the gas-phase dissociative ionization e⁻ + SiH2(NMe2) → SiH2 + NMe2⁺ + 2 e⁻ was studied in CCSD(T)//ωB97X-D3(BJ) (remark: not checked against measurements; a ground state's spin is unsure; the ion is taken intact, though it has a lower isomer), where its thermochemical threshold energy at 0 K equals 11.92 eV.
Ru(CH3)Cl(CO)3* + H* → RuCl(CO)3* + CH4* on Al-terminated RuAl(100) was studied in optB88-vdW//rev-vdW-DF2 (remark: this method puts whole depositions too far uphill), where its reaction energy (each species adsorbed separately) equals -0.78 eV.
An S atom (bonded to H and C) of gaseous benzenethiol (PhSH) (free molecule) was studied in r²SCAN+rVV10, where its bond length S-H equals 1.34 Å and its bond length S-C equals 1.76 Å.
Within transition-state theory on r²SCAN+rVV10, the reaction O-SiH2(NHtBu)* + NH3 → O-SiH2(NH2)* + tBuNH2 (co-reactant's ligand exchange; following O-H* + SiH2(NHtBu)2 → O-SiH2(NHtBu)* + tBuNH2; the grafted Si is bonded to one O of the surface) on SiO2(101) surface (α-cristobalite) bearing 4.9 OH/nm² as single silanols (1.63 nm² slab cell) (remark: this method missed its lab check on barriers; a higher saddle may lie on the way; a lower path may exist; the products lie above the transition state) is found to have a log10 of the rate constant of crossing the barrier in s⁻¹ (from the adsorbed state, 300 °C) of 4.4 and a log10 of the rate constant of crossing the barrier in s⁻¹ (from the adsorbed state, 400 °C) of 5.4.
gaseous CH2=CF (name: 1-fluorovinyl radical) was studied in B2GP-PLYP-D3(BJ)//ωB97X-D3(BJ) (remark: not checked against measurements), where its vertical ionization energy equals 10.59 eV, its vertical electron affinity equals 0.72 eV and its anion vertical detachment energy equals 2.18 eV.
Within r²SCAN+rVV10, polar orthorhombic HfO2 (space group 29) with cation-site Cd at 6.25% and compensating O vacancies on 3.12% of the O sublattice (fully relaxed Hf30Cd2O62 supercell, one special quasi-random structure) is found to have a mean Bader charge of Cd of 1.32 e, a mean Bader charge of Hf of 2.72 e and a mean Bader charge of O of -1.36 e.
Within LAK on r²SCAN geometries, an O atom (bonded to 3 In and 1 Ga; 3.32 Å from the defect) at interstitial H (charge -1; as H on metal; nearest metals In at 1.9 Å, Zn at 2.0 Å, In at 2.0 Å, Ga at 3.2 Å and In at 3.5 Å) in a-InGaZnO (In:Ga:Zn = 4:1:1) (remark: such values missed their lab check; a learned potential made the glass; usually not the lowest form at this charge) is found to have a quadrupole coupling C_Q of ¹⁷O of 2.09 MHz.
Within DD-r²SCAN, Al_Sc in bixbyite O3Sc2 (global-minimum configuration found for each charge state) (remark: the supercell may bias an open shell's anisotropy; not checked against measurements) is found to have a lowest principal value of the elastic dipole (positive if it expands the crystal) (charge -1, Fermi level at the valence band top) of -8.2 eV, a middle principal value of the elastic dipole (positive if it expands the crystal) (charge -1, Fermi level at the valence band top) of -6.7 eV and a highest principal value of the elastic dipole (positive if it expands the crystal) (charge -1, Fermi level at the valence band top) of -5.0 eV.
the gas-phase reaction InCl(OiPr)2 → In(OiPr)2 + Cl was studied in a collision-limit estimate on ωB97M(2)//PBE0-D3(BJ) (remark: not checked against measurements), where its log10 of an upper bound on the high-pressure rate constant in s⁻¹ (200 °C) equals -24.5, its log10 of an upper bound on the high-pressure rate constant in s⁻¹ (300 °C) equals -17.3 and its log10 of an upper bound on the high-pressure rate constant in s⁻¹ (400 °C) equals -12.2.
Within optB88-vdW//rev-vdW-DF2, ScCl2* on Al/Sc-terminated Al3Sc(111) (remark: the same calculation in rev-vdW-DF2 missed its lab check) is found to have a formation energy (against Sc(s), HCl(g) and H2(g)) of -5.08 eV.
a (001) superlattice of anatase TiO2 and SiO2 (2 and 2 cation planes in turn, stress-free, space group P21/m) was studied in r²SCAN+rVV10 (remark: not checked against measurements), where its share of O in the valence band edge equals 0.94, its share of Ti in the valence band edge equals 0.06 and its share of Ti in the conduction band edge equals 0.98.
Within ωB97M-V//ωB97X-D3(BJ), the gas-phase dissociative ionization e⁻ + Ti(NMe2)4 → Ti(NMe2)3 + NMe2⁺ + 2 e⁻ (remark: not checked against measurements; a ground state's spin is unsure; the ion is taken intact, though it has a lower isomer) is found to have a thermochemical threshold energy at 0 K of 12.07 eV.
A surface O atom (bonded to 3 Hf, and to Hf of the adsorbate; 1.3 Å below the adsorbate-free surface's top heavy atom) beside the adsorbed product of the step O-H* + HfCp(NMe2)3 → O-Hf(NMe2)3* + CpH on hydroxylated monoclinic HfO2 (-111) facet with 2.3 terminal OH and 2.3 μ-OH groups per nm² (coverage 0.76 × 10¹⁴ cm⁻²) was studied in PBEsol ΔSCF on r²SCAN+rVV10 geometries (remark: its lab check passed, but had no case like this; the product may have lower forms), where its core-level O 1s binding energy (from the vacuum level of the adsorbate-free surface, calibrated to one measured line) equals 535.25 eV and its core-level O 1s binding-energy shift (relative to the substrate's own line) equals -0.10 eV.
Within ωB97M(2)//PBE0-D3(BJ), the gas-phase reaction Mo(NEt2)6 → MoH(NEt2)5 + EtN=CHMe (remark: not checked against measurements; a species has a lower, rearranged form) is found to have a reaction enthalpy at 298 K of 125.1 kJ/mol.
Within DFT (r2SCAN), an O atom (bonded to 5 In; to 4 In without the defect; 2.76 Å from the defect) at an O vacancy holding one H (charge +1; as H on metal; the missing O was bonded to 3 In; nearest metals In at 1.9 Å, In at 2.3 Å, In at 2.4 Å, In at 3.4 Å and In at 4.0 Å) in amorphous In2O3 (remark: not checked against measurements; a learned potential made the glass; without the cell's charged background, about 0.2 eV higher per unit of positive charge; with the core hole its sign may differ) is found to have an initial-state O 1s binding-energy shift (relative to its element's mean in the defect-free film) of 0.16 eV and an initial-state O 1s binding-energy shift (relative to the same atom without the defect) of 0.06 eV.
polar orthorhombic (Pca21) ZrO2 (relaxed lattice, no epitaxial constraint) was studied in r²SCAN+rVV10 (remark: not checked against measurements), where its Hill bulk modulus equals 212 GPa and its Hill shear modulus equals 110 GPa.
The reaction C2H2(g) → C2H2* (addition to dangling bonds; one C atom bonds to each site) at neighbouring atoms of two dimers in one row (bare Ge and bare Ge) on clean Ge(001)-2×1 (2.56 nm² cell) was studied in r²SCAN+rVV10, where its C-Ge distance at the transition state (a bond that the reaction forms, shorter of two) equals 2.16 Å, its C-Ge distance at the transition state (a bond that the reaction forms, longer of two) equals 2.51 Å and its lower bound on the transition state's imaginary frequency equals 242 cm-1.
Within r²SCAN on HSE06 geometries, Tc_i in Si-I (charge: 0 e, spin state: S = 1/2, approximate point group: -42m (D_2d)) (remark: sensitive to the k-mesh) is found to have a net spin on all the Si atoms of 0.57 electrons and a net spin on all the Tc atoms of 0.43 electrons.
Within r²SCAN+rVV10, wurtzite Al0.67Sc0.33N co-doped with Mg (2.08% of cation sites) and Ti (2.08% of cation sites) (fully relaxed, one Al30Sc16TiMgN48 SQS, uniform switching through the layered hexagonal (P6_3/mmc) structure) (remark: not checked against measurements) is found to have a switching barrier of 67.9 meV per formula unit, an energy of the reversed state relative to the start, with the dopants left in place of 6.0 meV per formula unit and a spontaneous polarization (half the charge switched along c) of 108.2 μC/cm².
Within scalar-relativistic r²SCAN, an isolated pair of neutral C and Zn atoms (lowest electronic state found, head-on collision, by centre-of-mass energy) (remark: not checked against measurements) is found to have a distance of closest approach (at 1 eV) of 1.474 Å, a distance of closest approach (at 3 eV) of 1.374 Å, a distance of closest approach (at 10 eV) of 1.194 Å, a distance of closest approach (at 30 eV) of 0.976 Å, a distance of closest approach (at 100 eV) of 0.725 Å and a distance of closest approach (at 300 eV) of 0.535 Å.
Within r²SCAN+rVV10, one Ir atom on unsupported monolayer hexagonal BN containing a Stone-Wales defect (adsorption from the upper side, 72 sheet atoms per supercell) (remark: the atom heals the defect) is found to have a highest filled level relative to the vacuum (on the atom's side) of -4.93 eV and a lowest empty level relative to the vacuum (on the atom's side) of -3.76 eV.
oxygen vacancy (V_O) in amorphous indium gallium zinc oxide with In:Ga:Zn = 3:1:1 (number of atoms: 168, sample index: 6) was studied in DFT (r2SCAN) (remark: a learned potential made the glass; not checked against measurements; the RPA puts such levels lower in energy), where its transition level below conduction band (+2/0, between each charge's most stable site) equals -0.42 eV.
Within hybrid DFT (HSE06), F_O in sapphire (Al2O3) (charge 0, spin 1/2, about C2 symmetry, nucleus: O with 4 Al at 1.87 to 1.99 Å, 1.89 Å from the atom with the most spin, mean of 2 alike) (remark: this charge is never the stable one) is found to have an isotropic ¹⁷O hyperfine coupling a of -52.3 MHz, an axial ¹⁷O hyperfine coupling b (A∥ = a + 2b) of -2.47 MHz, a quadrupole coupling eQVzz/h of ¹⁷O of 2.77 MHz, a field-gradient asymmetry η of 0.36, a net spin on the atom (in its Voronoi cell) of 0.023 electrons and a net s spin on the atom (in its PAW sphere) of 0.005 electrons.
Within LAK, the zirconium beryllium silicide ZrBeSi (P6_3/mmc) (r2SCAN-optimized geometry) is found to have a ballistic conductance per area (across the (0001) plane) of 0.179 ×10¹⁵ S/m², a ballistic conductance per area (across the (10-10) plane) of 0.173 ×10¹⁵ S/m², a ballistic conductance per area (across the (11-20) plane) of 0.170 ×10¹⁵ S/m² and a ballistic conductance per area (across the (10-11) plane) of 0.175 ×10¹⁵ S/m².